Computed values

| formula | space group | system | functional | result |
|---|---|---|---|---|
| TiPtSi | Pnma, #62 | with the lattice vectors of TiCoSi | PBE | electronic DOS in a window of about ±0.4 eV centered on the Fermi energy 0.365 states/eV per atom |
| shandite-type Ni₃In₂S₂ | - | - | PBE | electronic DOS in a window of about ±0.2 eV centered on the Fermi energy 0.504 states/eV per atom |